## Sr2Cu (I4/mmm), on the lattice of Sr2Au
PBEsol results
Drude plasma energy ħω_p averaged over directions: 4.001 eV
in-plane Drude plasma frequency: 3.884 eV
unscreened plasma frequency along c: 4.225 eV
(ρλ)_avg over directions: 15.52 10⁻¹⁶ Ω m²
ρλ perpendicular to the c-axis: 15.39 10⁻¹⁶ Ω m²
out-of-plane (c-axis) ρλ product: 15.77 10⁻¹⁶ Ω m²

## TaRhNi (P63/mmc)
r2SCAN results
Drude plasma energy ħω_p averaged over directions: 2.712 eV
in-plane Drude plasma frequency: 2.816 eV
unscreened plasma frequency along c: 2.491 eV
(ρλ)_avg over directions: 31.03 10⁻¹⁶ Ω m²
ρλ perpendicular to the c-axis: 30.06 10⁻¹⁶ Ω m²
out-of-plane (c-axis) ρλ product: 33.19 10⁻¹⁶ Ω m²

## ZnIn3 (Pm-3m)
r2SCAN+D3(BJ)-ATM results
Drude plasma energy ħω_p averaged over directions: 10.70 eV
(ρλ)_avg over directions: 7.301 10⁻¹⁶ Ω m²

## BaSrZn2SiSn (P3m1)
PBEsol results
remark: doubtful
Drude plasma energy ħω_p averaged over directions: 2.263 eV
in-plane Drude plasma frequency: 2.698 eV
unscreened plasma frequency along c: 0.895 eV
out-of-plane (c-axis) ρλ product: 190.3 10⁻¹⁶ Ω m²

## WVCN (P3m1), +0.8% axial strain in the [11-20] direction
PBEsol results
remark: doubtful: the differences between the cells may be largely numerical noise or rounding
Drude plasma energy ħω_p averaged over directions: 2.126 eV
(ρλ)_avg over directions: 32.77 10⁻¹⁶ Ω m²

## Cu4ZnRh (F-43m)
PBEsol results
Drude plasma energy ħω_p averaged over directions: 4.913 eV
(ρλ)_avg over directions: 10.64 10⁻¹⁶ Ω m²
VRH Poisson's ratio: 0.351
longitudinal wave velocity of the polycrystalline aggregate: 5.070 km/s
transverse wave speed c_T in a polycrystalline solid: 2.430 km/s
θ_D^el: 352.9 K

## SnV3N (Pm-3m)
PBEsol results
Drude plasma energy ħω_p averaged over directions: 3.351 eV
(ρλ)_avg over directions: 11.92 10⁻¹⁶ Ω m²
VRH Poisson's ratio: 0.313
longitudinal wave velocity of the polycrystalline aggregate: 6.747 km/s
transverse wave speed c_T in a polycrystalline solid: 3.522 km/s
θ_D^el: 503.8 K

## NiLaGe (P4/nmm)
PBEsol results
Drude plasma energy ħω_p averaged over directions: 3.235 eV
in-plane Drude plasma frequency: 3.309 eV
unscreened plasma frequency along c: 3.080 eV
(ρλ)_avg over directions: 16.35 10⁻¹⁶ Ω m²
ρλ perpendicular to the c-axis: 15.77 10⁻¹⁶ Ω m²
out-of-plane (c-axis) ρλ product: 17.65 10⁻¹⁶ Ω m²

## AgCu2 (Fd-3m)
r2SCAN results
Drude plasma energy ħω_p averaged over directions: 6.976 eV
(ρλ)_avg over directions: 9.594 10⁻¹⁶ Ω m²

## Ni2CdSi2 (I4/mmm)
PBEsol results
Drude plasma energy ħω_p averaged over directions: 5.538 eV
in-plane Drude plasma frequency: 5.663 eV
unscreened plasma frequency along c: 5.280 eV
(ρλ)_avg over directions: 9.686 10⁻¹⁶ Ω m²
ρλ perpendicular to the c-axis: 9.354 10⁻¹⁶ Ω m²
out-of-plane (c-axis) ρλ product: 10.43 10⁻¹⁶ Ω m²

## YC (R-3m)
r2SCAN results
remark: doubtful
Drude plasma energy ħω_p averaged over directions: 3.195 eV
in-plane Drude plasma frequency: 3.753 eV

## Al2AgNiRu (I4mm), +0.75% biaxial strain parallel to (001)
r2SCAN results
Drude plasma energy ħω_p averaged over directions: 4.933 eV
in-plane Drude plasma frequency: 5.113 eV
unscreened plasma frequency along c: 4.551 eV
(ρλ)_avg over directions: 12.37 10⁻¹⁶ Ω m²
ρλ perpendicular to the c-axis: 11.07 10⁻¹⁶ Ω m²
out-of-plane (c-axis) ρλ product: 16.15 10⁻¹⁶ Ω m²